Calculated properties

## Hf₂Ge (space group I4/mcm), +1.5% strain along [001], no Poisson relaxation
r²SCAN results
remark: doubtful
D(E) averaged from about 0.2 eV below to about 0.2 eV above EF: 0.362 states/eV per atom

## AuSnSb (space group C2)
PBEsol results
D(E) averaged from about 0.2 eV below to about 0.2 eV above EF: 0.113 states/eV per atom

## Sr2IrCd2 (space group C2/m)
GAM results
D(E) averaged from about 0.2 eV below to about 0.2 eV above EF: 0.522 states/eV per atom

## NbTa2Fe3 (space group P4/mmm)
mBEEF results
D(E) averaged from about 0.2 eV below to about 0.2 eV above EF: 0.689 states/eV per atom
spin polarization near EF: 55.42 %
highest spin magnetic moment among all atomic sites: 1.599 μ_B

## Pt₅CuP (space group P4/mmm), at the lattice parameters of Pt₅AgP
MS1 results
D(E) averaged from about 0.2 eV below to about 0.2 eV above EF: 0.795 states/eV per atom

## HfAu₄ (space group I4/mmm), at the lattice parameters of NbAu₄
PBEsol results
D(E) averaged from about 0.2 eV below to about 0.2 eV above EF: 0.537 states/eV per atom

## ScTi4Ga5 (space group P4/mmm)
PBEsol results
remark: doubtful
D(E) averaged from about 0.2 eV below to about 0.2 eV above EF: 0.736 states/eV per atom

## Hf₂Ni₄ZnAl (space group P-3m1)
r²SCAN-L results
D(E) averaged from about 0.2 eV below to about 0.2 eV above EF: 0.653 states/eV per atom

## MoCr4Al (space group F-43m)
MGGAC results
D(E) averaged from about 0.2 eV below to about 0.2 eV above EF: 0.536 states/eV per atom

## La₄RhAg₃ (space group Pmm2), -0.75% isotropic strain within the (100) plane
r²SCAN results
D(E) averaged from about 0.2 eV below to about 0.2 eV above EF: 0.825 states/eV per atom
strain-induced change in total energy: 0.701 meV/atom
average in-plane normal stress (+ tensile, − compressive): -0.538 GPa

## Ni₃In₂Te₂ (space group C2/m), at the lattice parameters of Ni₃Bi₂Te₂
MS-B86bl results
D(E) averaged from about 0.2 eV below to about 0.2 eV above EF: 0.544 states/eV per atom

## Hf₅ZrZn₂O₂ (space group Amm2), under an applied pressure of 8 GPa
r²SCAN+SOC results
D(E) averaged from about 0.2 eV below to about 0.2 eV above EF: 0.556 states/eV per atom

## Mn₂CoGe (space group P4/mmm), -3% isotropic strain within the (001) plane
HSE06 results
remark: doubtful: it relaxed to a cell whose proportions differ from the given one's by over 8%
D(E) averaged from about 0.2 eV below to about 0.2 eV above EF: 0.291 states/eV per atom
spin polarization near EF: -13.37 %
highest spin magnetic moment among all atomic sites: 4.184 μ_B
strain-induced change in total energy: 10.38 meV/atom
average in-plane normal stress (+ tensile, − compressive): -4.691 GPa

## NbPt₂S₄Te₂ (space group C2/m), at the lattice parameters of VPt₂S₄Te₂
rev-vdW-DF2 results
D(E) averaged from about 0.2 eV below to about 0.2 eV above EF: 0.569 states/eV per atom

## Sc₂TiPd (space group P4/mmm), at the lattice parameters of Sc₂ZrPd
MS2 results
remark: doubtful
D(E) averaged from about 0.2 eV below to about 0.2 eV above EF: 1.365 states/eV per atom
average electron speed at the Fermi level: 2.315 10⁵ m/s

## Co₅Al₄Si (space group P4/mmm)
PBEsol+SOC results
D(E) averaged from about 0.2 eV below to about 0.2 eV above EF: 0.539 states/eV per atom
highest spin magnetic moment among all atomic sites: 0.467 μ_B
maximum absolute m_orb over all atomic sites: 0.013 μ_B

## Al₂Co (space group I4₁/amd)
r²SCAN results
D(E) averaged from about 0.2 eV below to about 0.2 eV above EF: 0.523 states/eV per atom

## Ti₂MoIr₂CoAl₂ (space group P-4m2)
r²SCAN results
remark: doubtful
D(E) averaged from about 0.2 eV below to about 0.2 eV above EF: 0.535 states/eV per atom
spin polarization near EF: -39.59 %
VRH shear modulus G: 95.22 GPa
VRH Young's modulus: 247.4 GPa
c11: 347.0 GPa
c12: 109.7 GPa

## Cu₇In (space group Fm-3m)
HSE06 results
D(E) averaged from about 0.2 eV below to about 0.2 eV above EF: 0.161 states/eV per atom

## Fe₂WCSn (space group P4/mmm)
BLYP results
D(E) averaged from about 0.2 eV below to about 0.2 eV above EF: 0.597 states/eV per atom
spin polarization near EF: -45.22 %
highest spin magnetic moment among all atomic sites: 1.891 μ_B

## FePd6Cu (space group P4/mmm)
PBEsol results
D(E) averaged from about 0.2 eV below to about 0.2 eV above EF: 1.028 states/eV per atom
spin polarization near EF: -20.77 %
highest spin magnetic moment among all atomic sites: 3.205 μ_B
magnetocrystalline anisotropy energy (positive for an easy axis): -0.009 meV/atom
MAE density (easy axis if positive): -0.102 MJ/m³
orbital magnetic moment μL of the most magnetic species: 0.071 μ_B

## La2RhAl4Ge2 (space group I4/mmm)
HSE06 results
D(E) averaged from about 0.2 eV below to about 0.2 eV above EF: 0.293 states/eV per atom

## RuPt (space group Pm-3m)
optB88-vdW results
D(E) averaged from about 0.2 eV below to about 0.2 eV above EF: 1.506 states/eV per atom
average electron speed at the Fermi level: 3.858 10⁵ m/s

## LiO₈ (space group Cm)
LAK results
D(E) averaged from about 0.2 eV below to about 0.2 eV above EF: 0.268 states/eV per atom